Relaxed structures from a DFT study of Sc at the coincidence interface of Mo(110) with Ru(0001)

They can include metastable forms and reference structures, such as a clean host or a free molecule. Learned potentials proposed many of the starting structures, and made any amorphous part.

A periodic cell (Mo89Ru64Sc), relaxed in r2SCAN with the first 31 atoms held:
154
Lattice="-5.4571 -7.7175 0 11.8238 -2.5725 0 -0.0549 -0.0776 21.9907" pbc="T T T"
Ru -0.762 -8.306 18.39
Ru -5.352 -7.652 18.4
Ru 6.519 -7.525 18.443
Ru 1.784 -7.045 18.424
Ru 4.373 -6.079 18.427
Ru -0.421 -5.485 18.424
Ru 6.842 -4.699 18.4
Ru 9.372 -3.754 18.443
Ru 4.514 -3.25 18.439
Ru -0.374 -2.723 18.427
Ru 2.247 -1.646 18.439
Ru 4.053 -8.742 18.524
Ru -2.884 -6.584 18.488
Ru 9.046 -6.485 18.524
Ru 7.026 -2.016 18.488
Ru 2.083 -4.283 18.559
Mo -3.232 -7.916 20.695
Mo 2.267 -7.928 20.73
Mo 4.991 -7.882 20.741
Mo 7.729 -7.918 20.704
Mo -0.415 -7.815 20.73
Mo 1.317 -5.367 20.724
Mo 6.768 -5.431 20.709
Mo -1.415 -5.324 20.73
Mo 4.039 -5.251 20.724
Mo 9.545 -5.314 20.741
Mo 0.518 -2.761 20.724
Mo 5.887 -2.788 20.695
Mo 11.262 -2.821 20.709
Mo 3.181 -2.73 20.727
Mo 8.598 -2.744 20.704
Mo 1.397 -9.117 0.946
Mo 6.851 -9.126 0.947
Mo -2.245 -6.542 0.945
Mo 5.039 -3.967 0.947
Mo 7.757 -3.978 0.949
Mo 4.132 -1.387 0.948
Mo 4.122 -9.123 0.953
Mo 0.495 -6.537 0.973
Mo 3.212 -6.535 0.961
Mo 5.944 -6.55 0.961
Mo 8.665 -6.547 0.951
Mo -0.415 -3.971 0.961
Mo 2.309 -3.963 0.965
Mo 10.488 -3.975 0.959
Mo 1.398 -1.392 0.951
Mo -3.147 -7.832 3.18
Mo -0.42 -7.823 3.177
Mo 2.311 -7.829 3.176
Mo 5.035 -7.83 3.174
Mo 7.766 -7.835 3.177
Mo -1.332 -5.254 3.17
Mo 1.4 -5.25 3.184
Mo 4.131 -5.253 3.174
Mo 6.853 -5.259 3.168
Mo 9.588 -5.26 3.18
Mo 0.493 -2.678 3.181
Mo 3.223 -2.678 3.175
Mo 5.945 -2.682 3.176
Mo 8.673 -2.687 3.172
Mo 11.4 -2.688 3.168
Mo 1.402 -9.114 5.395
Mo 4.132 -9.116 5.398
Mo 6.852 -9.115 5.394
Mo -2.237 -6.544 5.406
Mo 0.493 -6.538 5.402
Mo 3.223 -6.537 5.4
Mo 5.947 -6.544 5.398
Mo 8.677 -6.541 5.397
Mo -0.413 -3.964 5.412
Mo 2.321 -3.966 5.404
Mo 5.041 -3.968 5.403
Mo 7.766 -3.97 5.394
Mo 10.492 -3.969 5.402
Mo 1.401 -1.394 5.397
Mo 4.137 -1.398 5.407
Mo -3.13 -7.814 7.613
Mo -0.403 -7.821 7.605
Mo 2.321 -7.821 7.622
Mo 5.031 -7.824 7.606
Mo 7.772 -7.83 7.612
Mo 4.143 -5.255 7.627
Mo 6.862 -5.265 7.62
Mo 9.582 -5.258 7.611
Mo -1.325 -5.249 7.625
Mo 1.414 -5.249 7.619
Mo 0.484 -2.694 7.62
Mo 3.221 -2.667 7.641
Mo 5.961 -2.688 7.626
Mo 8.667 -2.676 7.616
Mo 11.412 -2.692 7.635
Mo 6.844 -9.068 9.824
Mo 0.475 -6.57 9.823
Mo 5.98 -6.636 9.842
Mo 7.739 -3.987 9.835
Mo 4.277 -1.308 9.848
Mo 1.44 -9.152 9.858
Mo 4.152 -9.08 9.858
Mo -2.289 -6.53 9.856
Mo 3.228 -6.474 9.867
Mo 8.716 -6.521 9.857
Mo -0.36 -3.966 9.864
Mo 2.328 -4.041 9.871
Mo 5.015 -3.977 9.874
Mo 10.332 -3.987 9.858
Sc 1.407 -1.42 9.966
Ru 8.076 -7.752 12.03
Ru 8.628 -2.356 12.025
Ru 0.813 -8.31 12.148
Ru -1.301 -6.815 12.143
Ru 1.155 -5.604 12.051
Ru 3.634 -4.582 12.14
Ru 6.166 -3.36 12.102
Ru 3.724 -1.922 12.129
Ru 5.672 -8.881 12.155
Ru -3.872 -7.789 12.183
Ru 3.365 -7.356 12.161
Ru 5.849 -6.001 12.183
Ru 8.378 -5.003 12.155
Ru -1.249 -4.07 12.162
Ru 1.286 -2.972 12.187
Ru -0.801 -1.298 12.18
Ru -0.738 -8.267 14.232
Ru 6.551 -7.54 14.245
Ru 1.79 -7.074 14.233
Ru -0.458 -5.478 14.231
Ru 9.334 -3.718 14.248
Ru 4.54 -3.268 14.249
Ru 7.039 -2.064 14.242
Ru 6.363 -10.263 14.271
Ru 4.064 -8.74 14.284
Ru -2.937 -6.581 14.252
Ru 9.036 -6.466 14.287
Ru 4.286 -6.002 14.254
Ru 6.83 -4.797 14.252
Ru 2.05 -4.339 14.279
Ru -0.284 -2.766 14.263
Ru 2.212 -1.626 14.251
Ru 5.643 -8.836 16.344
Ru 0.869 -8.361 16.33
Ru -3.832 -7.882 16.307
Ru 8.135 -7.75 16.321
Ru -1.358 -6.784 16.328
Ru 5.91 -6.088 16.341
Ru 1.139 -5.612 16.298
Ru 8.418 -5.012 16.341
Ru 3.626 -4.56 16.338
Ru -1.184 -4.07 16.349
Ru 10.919 -3.845 16.342
Ru 6.115 -3.339 16.3
Ru 1.303 -2.921 16.34
Ru 8.609 -2.3 16.321
Ru 3.803 -1.841 16.303
Ru 3.365 -7.288 16.351

A periodic cell (Mo89Ru64Sc), relaxed in r2SCAN with the first 31 atoms held:
154
Lattice="-5.4571 -7.7175 0 11.8238 -2.5725 0 -0.0549 -0.0776 21.9907" pbc="T T T"
Ru -0.762 -8.306 18.39
Ru -5.352 -7.652 18.4
Ru 6.519 -7.525 18.443
Ru 1.784 -7.045 18.424
Ru 4.373 -6.079 18.427
Ru -0.421 -5.485 18.424
Ru 6.842 -4.699 18.4
Ru 9.372 -3.754 18.443
Ru 4.514 -3.25 18.439
Ru -0.374 -2.723 18.427
Ru 2.247 -1.646 18.439
Ru 4.053 -8.742 18.524
Ru -2.884 -6.584 18.488
Ru 9.046 -6.485 18.524
Ru 7.026 -2.016 18.488
Ru 2.083 -4.283 18.559
Mo -3.232 -7.916 20.695
Mo 2.267 -7.928 20.73
Mo 4.991 -7.882 20.741
Mo 7.729 -7.918 20.704
Mo -0.415 -7.815 20.73
Mo 1.317 -5.367 20.724
Mo 6.768 -5.431 20.709
Mo -1.415 -5.324 20.73
Mo 4.039 -5.251 20.724
Mo 9.545 -5.314 20.741
Mo 0.518 -2.761 20.724
Mo 5.887 -2.788 20.695
Mo 11.262 -2.821 20.709
Mo 3.181 -2.73 20.727
Mo 8.598 -2.744 20.704
Mo 1.396 -9.126 0.944
Mo 6.847 -9.134 0.949
Mo -2.246 -6.551 0.941
Mo 5.039 -3.976 0.949
Mo 7.754 -3.987 0.948
Mo 1.395 -1.399 0.948
Mo 4.129 -1.394 0.948
Mo 4.12 -9.132 0.954
Mo 5.938 -6.557 0.957
Mo 8.664 -6.556 0.954
Mo 0.49 -6.543 0.976
Mo 3.212 -6.545 0.961
Mo -0.418 -3.977 0.96
Mo 2.308 -3.971 0.965
Mo 10.484 -3.983 0.962
Mo -3.155 -7.845 3.18
Mo -0.422 -7.841 3.172
Mo 2.306 -7.846 3.174
Mo 5.033 -7.848 3.179
Mo 7.759 -7.849 3.168
Mo -1.338 -5.269 3.178
Mo 1.398 -5.27 3.178
Mo 4.126 -5.27 3.176
Mo 6.852 -5.277 3.173
Mo 9.581 -5.273 3.18
Mo 0.489 -2.697 3.178
Mo 3.217 -2.695 3.173
Mo 5.942 -2.7 3.175
Mo 8.667 -2.703 3.174
Mo 11.395 -2.706 3.172
Mo 1.397 -9.139 5.401
Mo 4.118 -9.139 5.396
Mo 6.848 -9.146 5.406
Mo -2.245 -6.566 5.397
Mo 0.487 -6.564 5.395
Mo 3.218 -6.563 5.399
Mo 5.941 -6.57 5.403
Mo 8.671 -6.564 5.403
Mo -0.415 -3.993 5.401
Mo 2.309 -3.988 5.408
Mo 5.037 -3.993 5.395
Mo 7.757 -3.99 5.401
Mo 10.489 -3.999 5.4
Mo 1.398 -1.423 5.399
Mo 4.126 -1.417 5.401
Mo -3.148 -7.863 7.624
Mo -0.423 -7.853 7.602
Mo 2.303 -7.852 7.614
Mo 5.025 -7.857 7.611
Mo 7.762 -7.867 7.616
Mo -1.332 -5.287 7.613
Mo 1.414 -5.286 7.61
Mo 4.129 -5.285 7.633
Mo 6.845 -5.294 7.62
Mo 9.574 -5.308 7.602
Mo 0.484 -2.706 7.649
Mo 3.231 -2.713 7.625
Mo 5.934 -2.706 7.622
Mo 8.679 -2.723 7.636
Mo 11.397 -2.71 7.615
Mo 6.851 -9.172 9.834
Mo 0.464 -6.611 9.811
Mo -0.347 -4.097 9.849
Mo 7.639 -4.035 9.845
Mo 4.185 -1.34 9.845
Mo 1.413 -9.202 9.856
Mo 4.094 -9.034 9.861
Mo 5.957 -6.687 9.852
Mo -2.304 -6.573 9.858
Mo 8.693 -6.567 9.85
Mo 3.215 -6.512 9.87
Mo 2.303 -4.005 9.877
Mo 5.016 -4.022 9.868
Sc 10.387 -4.041 9.945
Mo 1.481 -1.452 9.87
Ru 8.082 -7.755 12.029
Ru 1.159 -5.594 12.042
Ru 8.626 -2.345 12.03
Ru 5.663 -8.862 12.143
Ru 0.817 -8.295 12.135
Ru -3.888 -7.819 12.109
Ru -1.283 -6.802 12.134
Ru 3.648 -4.573 12.129
Ru -1.256 -4.02 12.143
Ru 6.152 -3.347 12.121
Ru 1.247 -2.893 12.114
Ru 3.379 -7.325 12.19
Ru 5.852 -5.978 12.18
Ru 8.391 -4.992 12.156
Ru 3.744 -1.902 12.166
Ru -0.801 -1.263 12.297
Ru -0.736 -8.255 14.226
Ru 6.559 -7.532 14.242
Ru 1.789 -7.06 14.231
Ru -2.935 -6.577 14.242
Ru -0.459 -5.459 14.223
Ru 7.042 -2.057 14.248
Ru 2.207 -1.617 14.25
Ru 6.381 -10.232 14.272
Ru 4.065 -8.732 14.284
Ru 9.038 -6.466 14.283
Ru 4.292 -5.987 14.259
Ru 6.834 -4.788 14.261
Ru 2.044 -4.324 14.26
Ru 9.31 -3.707 14.262
Ru 4.538 -3.264 14.253
Ru -0.272 -2.778 14.272
Ru 5.645 -8.828 16.343
Ru 0.868 -8.354 16.327
Ru -3.828 -7.874 16.306
Ru 8.138 -7.75 16.321
Ru -1.357 -6.777 16.328
Ru 5.913 -6.084 16.341
Ru 1.139 -5.604 16.292
Ru 8.42 -5.014 16.346
Ru 3.62 -4.553 16.336
Ru 10.922 -3.837 16.343
Ru 6.114 -3.333 16.303
Ru 1.31 -2.918 16.339
Ru 8.609 -2.291 16.327
Ru 3.806 -1.834 16.308
Ru 3.365 -7.28 16.351
Ru -1.185 -4.07 16.354

A periodic cell (Mo89Ru64Sc), relaxed in r2SCAN with the first 31 atoms held:
154
Lattice="-5.4571 -7.7175 0 11.8238 -2.5725 0 -0.0549 -0.0776 21.9907" pbc="T T T"
Ru -0.762 -8.306 18.39
Ru -5.352 -7.652 18.4
Ru 6.519 -7.525 18.443
Ru 1.784 -7.045 18.424
Ru 4.373 -6.079 18.427
Ru -0.421 -5.485 18.424
Ru 6.842 -4.699 18.4
Ru 9.372 -3.754 18.443
Ru 4.514 -3.25 18.439
Ru -0.374 -2.723 18.427
Ru 2.247 -1.646 18.439
Ru 4.053 -8.742 18.524
Ru -2.884 -6.584 18.488
Ru 9.046 -6.485 18.524
Ru 7.026 -2.016 18.488
Ru 2.083 -4.283 18.559
Mo -3.232 -7.916 20.695
Mo 2.267 -7.928 20.73
Mo 4.991 -7.882 20.741
Mo 7.729 -7.918 20.704
Mo -0.415 -7.815 20.73
Mo 1.317 -5.367 20.724
Mo 6.768 -5.431 20.709
Mo -1.415 -5.324 20.73
Mo 4.039 -5.251 20.724
Mo 9.545 -5.314 20.741
Mo 0.518 -2.761 20.724
Mo 5.887 -2.788 20.695
Mo 11.262 -2.821 20.709
Mo 3.181 -2.73 20.727
Mo 8.598 -2.744 20.704
Mo 1.395 -9.118 0.943
Mo 6.847 -9.127 0.948
Mo -2.246 -6.544 0.943
Mo 5.036 -3.968 0.948
Mo 7.753 -3.98 0.947
Mo 1.397 -1.392 0.948
Mo 4.117 -9.124 0.954
Mo 8.665 -6.551 0.954
Mo 0.492 -6.536 0.976
Mo 3.212 -6.538 0.958
Mo 5.939 -6.55 0.961
Mo -0.418 -3.97 0.958
Mo 2.309 -3.964 0.966
Mo 10.485 -3.977 0.961
Mo 4.131 -1.387 0.95
Mo -3.152 -7.833 3.177
Mo -0.423 -7.829 3.176
Mo 2.303 -7.832 3.179
Mo 5.03 -7.833 3.175
Mo 7.76 -7.836 3.171
Mo -1.334 -5.26 3.178
Mo 1.396 -5.257 3.176
Mo 4.124 -5.254 3.18
Mo 6.849 -5.263 3.167
Mo 9.581 -5.262 3.176
Mo 0.49 -2.684 3.18
Mo 3.218 -2.68 3.179
Mo 5.942 -2.686 3.176
Mo 8.667 -2.689 3.172
Mo 11.396 -2.691 3.167
Mo 1.398 -9.121 5.399
Mo 4.123 -9.119 5.39
Mo 6.852 -9.122 5.4
Mo -2.247 -6.544 5.396
Mo 0.487 -6.544 5.408
Mo 3.214 -6.54 5.406
Mo 5.941 -6.549 5.397
Mo 8.671 -6.547 5.391
Mo -0.417 -3.972 5.407
Mo 2.312 -3.963 5.414
Mo 5.042 -3.975 5.398
Mo 7.759 -3.975 5.399
Mo 10.489 -3.978 5.396
Mo 1.39 -1.392 5.4
Mo 4.127 -1.397 5.405
Mo -3.146 -7.845 7.64
Mo -0.417 -7.817 7.6
Mo 2.317 -7.835 7.621
Mo 5.025 -7.833 7.612
Mo 7.758 -7.835 7.61
Mo -1.338 -5.253 7.621
Mo 1.401 -5.254 7.623
Mo 4.127 -5.262 7.628
Mo 6.862 -5.277 7.613
Mo 9.582 -5.268 7.61
Mo 0.482 -2.686 7.63
Mo 3.213 -2.693 7.617
Mo 5.932 -2.686 7.64
Mo 8.675 -2.694 7.611
Mo 11.38 -2.684 7.616
Mo 6.85 -9.143 9.831
Mo 0.475 -6.567 9.817
Mo 5.956 -6.646 9.844
Mo 7.744 -3.984 9.832
Mo 10.396 -3.999 9.847
Mo 1.509 -9.162 9.861
Mo 4.132 -9.08 9.859
Mo -2.321 -6.455 9.864
Mo 3.212 -6.48 9.872
Mo 8.705 -6.524 9.856
Mo 5.05 -4.078 9.854
Mo -0.363 -3.96 9.868
Mo 2.312 -3.965 9.89
Mo 1.296 -1.422 9.856
Sc 4.19 -1.313 9.947
Ru 8.072 -7.754 12.041
Ru 1.151 -5.593 12.034
Ru 8.634 -2.363 12.044
Ru 5.664 -8.867 12.149
Ru 0.811 -8.303 12.141
Ru -3.854 -7.857 12.084
Ru -1.285 -6.818 12.14
Ru 3.654 -4.586 12.132
Ru 6.14 -3.347 12.08
Ru 1.265 -2.902 12.132
Ru 3.379 -7.353 12.164
Ru 5.855 -6.006 12.192
Ru 8.384 -5.005 12.151
Ru -1.251 -4.075 12.16
Ru -0.808 -1.292 12.196
Ru 3.731 -1.938 12.264
Ru 6.559 -7.546 14.244
Ru 1.794 -7.071 14.232
Ru -2.944 -6.586 14.238
Ru -0.454 -5.481 14.231
Ru 9.333 -3.721 14.245
Ru 7.042 -2.071 14.237
Ru 6.381 -10.263 14.256
Ru 4.067 -8.744 14.283
Ru -0.726 -8.252 14.253
Ru 9.036 -6.469 14.282
Ru 4.291 -6.003 14.26
Ru 6.832 -4.796 14.254
Ru 2.045 -4.335 14.271
Ru 4.557 -3.287 14.265
Ru -0.277 -2.771 14.262
Ru 2.191 -1.615 14.265
Ru 5.647 -8.84 16.341
Ru 0.874 -8.363 16.33
Ru -3.835 -7.876 16.307
Ru 8.138 -7.754 16.321
Ru -1.363 -6.78 16.33
Ru 5.915 -6.09 16.341
Ru 1.14 -5.613 16.295
Ru 8.42 -5.014 16.341
Ru 3.623 -4.563 16.341
Ru 10.921 -3.842 16.341
Ru 6.123 -3.342 16.305
Ru 1.303 -2.923 16.34
Ru 8.612 -2.302 16.322
Ru 3.806 -1.842 16.311
Ru 3.367 -7.29 16.351
Ru -1.184 -4.072 16.35

A periodic cell (Mo89Ru64Sc), relaxed in r2SCAN with the first 31 atoms held:
154
Lattice="-5.4571 -7.7175 0 11.8238 -2.5725 0 -0.0549 -0.0776 21.9907" pbc="T T T"
Ru -0.762 -8.306 18.39
Ru -5.352 -7.652 18.4
Ru 6.519 -7.525 18.443
Ru 1.784 -7.045 18.424
Ru 4.373 -6.079 18.427
Ru -0.421 -5.485 18.424
Ru 6.842 -4.699 18.4
Ru 9.372 -3.754 18.443
Ru 4.514 -3.25 18.439
Ru -0.374 -2.723 18.427
Ru 2.247 -1.646 18.439
Ru 4.053 -8.742 18.524
Ru -2.884 -6.584 18.488
Ru 9.046 -6.485 18.524
Ru 7.026 -2.016 18.488
Ru 2.083 -4.283 18.559
Mo -3.232 -7.916 20.695
Mo 2.267 -7.928 20.73
Mo 4.991 -7.882 20.741
Mo 7.729 -7.918 20.704
Mo -0.415 -7.815 20.73
Mo 1.317 -5.367 20.724
Mo 6.768 -5.431 20.709
Mo -1.415 -5.324 20.73
Mo 4.039 -5.251 20.724
Mo 9.545 -5.314 20.741
Mo 0.518 -2.761 20.724
Mo 5.887 -2.788 20.695
Mo 11.262 -2.821 20.709
Mo 3.181 -2.73 20.727
Mo 8.598 -2.744 20.704
Mo 1.402 -9.107 0.944
Mo 6.855 -9.116 0.949
Mo -2.24 -6.533 0.944
Mo 5.046 -3.959 0.945
Mo 7.76 -3.967 0.948
Mo 1.402 -1.38 0.946
Mo 4.137 -1.379 0.949
Mo 4.126 -9.113 0.953
Mo 0.498 -6.527 0.979
Mo 3.217 -6.525 0.961
Mo 5.946 -6.539 0.962
Mo 8.672 -6.538 0.953
Mo -0.409 -3.961 0.96
Mo 2.315 -3.953 0.966
Mo 10.493 -3.966 0.962
Mo -3.134 -7.812 3.18
Mo -0.407 -7.803 3.176
Mo 2.32 -7.81 3.176
Mo 5.044 -7.811 3.176
Mo 7.775 -7.814 3.172
Mo -1.322 -5.235 3.175
Mo 1.41 -5.235 3.186
Mo 4.136 -5.231 3.182
Mo 6.862 -5.24 3.169
Mo 9.594 -5.239 3.175
Mo 0.505 -2.664 3.183
Mo 3.233 -2.658 3.17
Mo 5.953 -2.661 3.18
Mo 8.682 -2.667 3.171
Mo 11.411 -2.669 3.168
Mo 1.42 -9.087 5.396
Mo 4.143 -9.086 5.397
Mo 6.874 -9.09 5.392
Mo -2.223 -6.511 5.399
Mo 0.508 -6.511 5.401
Mo 3.241 -6.515 5.404
Mo 5.964 -6.516 5.397
Mo 8.694 -6.515 5.397
Mo -0.406 -3.935 5.402
Mo 2.327 -3.941 5.422
Mo 5.054 -3.939 5.405
Mo 7.778 -3.941 5.392
Mo 10.509 -3.943 5.399
Mo 1.417 -1.368 5.404
Mo 4.147 -1.365 5.416
Mo -3.128 -7.789 7.63
Mo -0.396 -7.796 7.601
Mo 2.333 -7.777 7.637
Mo 5.07 -7.799 7.606
Mo 7.789 -7.793 7.609
Mo -1.293 -5.213 7.638
Mo 1.44 -5.191 7.61
Mo 4.164 -5.214 7.631
Mo 6.879 -5.224 7.617
Mo 9.598 -5.214 7.604
Mo 0.515 -2.634 7.632
Mo 3.25 -2.632 7.638
Mo 5.973 -2.645 7.631
Mo 8.695 -2.646 7.61
Mo 11.423 -2.65 7.618
Mo 6.88 -9.101 9.829
Mo 6.019 -6.587 9.839
Mo 7.767 -3.94 9.828
Mo 10.425 -3.916 9.839
Mo 1.458 -9.188 9.867
Mo 4.155 -9.031 9.857
Mo -2.33 -6.506 9.863
Sc 0.498 -6.531 9.921
Mo 8.741 -6.483 9.857
Mo 3.357 -6.425 9.854
Mo 2.333 -3.934 9.891
Mo 5.042 -3.933 9.885
Mo -0.361 -3.797 9.853
Mo 1.431 -1.379 9.888
Mo 4.207 -1.274 9.85
Ru 8.079 -7.76 12.025
Ru 8.629 -2.361 12.025
Ru 5.66 -8.887 12.143
Ru -3.902 -7.831 12.117
Ru 3.327 -7.358 12.145
Ru 8.366 -5.015 12.143
Ru 3.633 -4.588 12.136
Ru -1.235 -4.132 12.144
Ru 6.184 -3.387 12.115
Ru 1.273 -2.921 12.135
Ru 3.742 -1.928 12.149
Ru 0.805 -8.371 12.167
Ru -1.346 -6.845 12.165
Ru 5.826 -6.028 12.191
Ru 1.176 -5.555 12.156
Ru -0.816 -1.326 12.193
Ru -0.744 -8.278 14.242
Ru 6.552 -7.554 14.237
Ru 1.783 -7.09 14.239
Ru -0.467 -5.498 14.241
Ru 9.329 -3.73 14.238
Ru 6.366 -10.276 14.255
Ru 4.061 -8.743 14.273
Ru -2.952 -6.59 14.25
Ru 9.04 -6.475 14.272
Ru 4.281 -6.013 14.261
Ru 6.826 -4.815 14.254
Ru 2.041 -4.341 14.274
Ru 4.54 -3.281 14.254
Ru -0.283 -2.785 14.261
Ru 7.042 -2.081 14.251
Ru 2.204 -1.629 14.253
Ru 5.641 -8.844 16.339
Ru 0.864 -8.369 16.335
Ru -3.837 -7.885 16.305
Ru 8.134 -7.756 16.317
Ru 3.363 -7.295 16.346
Ru -1.366 -6.792 16.334
Ru 5.909 -6.098 16.341
Ru 1.138 -5.616 16.304
Ru 8.419 -5.021 16.34
Ru 3.623 -4.564 16.337
Ru -1.187 -4.077 16.346
Ru 10.916 -3.85 16.341
Ru 6.115 -3.347 16.303
Ru 1.303 -2.924 16.336
Ru 8.612 -2.306 16.318
Ru 3.803 -1.846 16.308

A periodic cell (Mo89Ru64Sc), relaxed in r2SCAN with the first 31 atoms held:
154
Lattice="-5.4571 -7.7175 0 11.8238 -2.5725 0 -0.0549 -0.0776 21.9907" pbc="T T T"
Ru -0.762 -8.306 18.39
Ru -5.352 -7.652 18.4
Ru 6.519 -7.525 18.443
Ru 1.784 -7.045 18.424
Ru 4.373 -6.079 18.427
Ru -0.421 -5.485 18.424
Ru 6.842 -4.699 18.4
Ru 9.372 -3.754 18.443
Ru 4.514 -3.25 18.439
Ru -0.374 -2.723 18.427
Ru 2.247 -1.646 18.439
Ru 4.053 -8.742 18.524
Ru -2.884 -6.584 18.488
Ru 9.046 -6.485 18.524
Ru 7.026 -2.016 18.488
Ru 2.083 -4.283 18.559
Mo -3.232 -7.916 20.695
Mo 2.267 -7.928 20.73
Mo 4.991 -7.882 20.741
Mo 7.729 -7.918 20.704
Mo -0.415 -7.815 20.73
Mo 1.317 -5.367 20.724
Mo 6.768 -5.431 20.709
Mo -1.415 -5.324 20.73
Mo 4.039 -5.251 20.724
Mo 9.545 -5.314 20.741
Mo 0.518 -2.761 20.724
Mo 5.887 -2.788 20.695
Mo 11.262 -2.821 20.709
Mo 3.181 -2.73 20.727
Mo 8.598 -2.744 20.704
Mo 1.395 -9.11 0.945
Mo 6.847 -9.117 0.944
Mo -2.247 -6.536 0.946
Mo 5.036 -3.96 0.948
Mo 7.754 -3.972 0.948
Mo 1.397 -1.384 0.949
Mo 4.131 -1.381 0.945
Mo 4.121 -9.118 0.954
Mo 0.49 -6.529 0.975
Mo 3.211 -6.529 0.96
Mo 5.941 -6.543 0.961
Mo 8.666 -6.542 0.953
Mo -0.417 -3.963 0.963
Mo 2.307 -3.956 0.965
Mo 10.486 -3.969 0.96
Mo -3.15 -7.816 3.172
Mo -0.424 -7.81 3.176
Mo 2.307 -7.816 3.174
Mo 5.032 -7.817 3.175
Mo 7.764 -7.82 3.176
Mo -1.333 -5.239 3.179
Mo 1.398 -5.241 3.182
Mo 4.126 -5.239 3.175
Mo 6.85 -5.247 3.167
Mo 9.581 -5.245 3.177
Mo 0.488 -2.668 3.181
Mo 3.214 -2.665 3.179
Mo 5.941 -2.669 3.175
Mo 8.668 -2.674 3.171
Mo 11.401 -2.677 3.172
Mo 1.395 -9.094 5.393
Mo 4.126 -9.096 5.39
Mo 6.856 -9.1 5.398
Mo -2.238 -6.52 5.406
Mo 0.494 -6.521 5.399
Mo 3.216 -6.518 5.405
Mo 5.943 -6.525 5.395
Mo 8.669 -6.518 5.394
Mo 7.76 -3.951 5.397
Mo 10.485 -3.95 5.401
Mo -0.42 -3.945 5.402
Mo 2.311 -3.949 5.409
Mo 5.034 -3.95 5.395
Mo 1.396 -1.379 5.41
Mo 4.127 -1.373 5.41
Mo -3.145 -7.801 7.633
Mo -0.415 -7.801 7.606
Mo 2.322 -7.805 7.613
Mo 5.036 -7.807 7.607
Mo 7.766 -7.807 7.611
Mo -1.333 -5.236 7.611
Mo 1.388 -5.214 7.635
Mo 4.136 -5.235 7.624
Mo 6.842 -5.232 7.614
Mo 9.588 -5.237 7.626
Mo 3.228 -2.651 7.632
Mo 5.942 -2.656 7.631
Mo 11.395 -2.654 7.617
Mo 0.496 -2.629 7.62
Mo 8.655 -2.647 7.605
Mo 6.865 -9.107 9.832
Mo 4.128 -9.041 9.849
Mo 0.509 -6.62 9.823
Mo 5.966 -6.619 9.842
Mo 8.628 -6.488 9.842
Mo 7.734 -3.962 9.835
Mo 10.354 -3.837 9.846
Mo 4.188 -1.277 9.849
Mo 1.415 -9.137 9.86
Mo -2.29 -6.496 9.863
Mo 3.221 -6.447 9.861
Mo 5.009 -3.95 9.877
Mo 2.391 -3.936 9.877
Mo 1.423 -1.383 9.882
Sc -0.357 -3.9 9.961
Ru 8.068 -7.762 12.032
Ru 1.177 -5.616 12.04
Ru 8.626 -2.362 12.023
Ru 5.66 -8.897 12.142
Ru -3.889 -7.838 12.112
Ru -1.287 -6.817 12.132
Ru 8.386 -5.019 12.147
Ru 3.646 -4.594 12.15
Ru 6.168 -3.368 12.109
Ru 3.747 -1.937 12.15
Ru 0.816 -8.32 12.16
Ru 3.368 -7.358 12.155
Ru 5.855 -6.017 12.19
Ru -1.309 -4.102 12.244
Ru 1.307 -2.925 12.158
Ru -0.783 -1.362 12.167
Ru 6.37 -10.282 14.248
Ru -0.739 -8.274 14.232
Ru 6.552 -7.556 14.242
Ru 1.794 -7.079 14.241
Ru -2.937 -6.594 14.244
Ru -0.438 -5.506 14.242
Ru 9.342 -3.726 14.238
Ru 7.045 -2.075 14.242
Ru 4.067 -8.751 14.278
Ru 9.033 -6.473 14.301
Ru 4.292 -6.013 14.26
Ru 6.833 -4.806 14.254
Ru 2.054 -4.348 14.271
Ru 4.547 -3.281 14.256
Ru -0.261 -2.783 14.273
Ru 2.213 -1.63 14.258
Ru 5.645 -8.848 16.34
Ru 0.87 -8.367 16.331
Ru -3.834 -7.885 16.302
Ru 8.132 -7.761 16.321
Ru 3.369 -7.295 16.349
Ru -1.361 -6.79 16.328
Ru 5.913 -6.096 16.341
Ru 1.148 -5.617 16.303
Ru 8.418 -5.013 16.34
Ru 3.627 -4.566 16.34
Ru 6.12 -3.345 16.301
Ru 1.311 -2.929 16.343
Ru 8.614 -2.306 16.32
Ru 3.809 -1.846 16.309
Ru -0.903 -1.28 16.337
Ru -1.18 -4.079 16.352
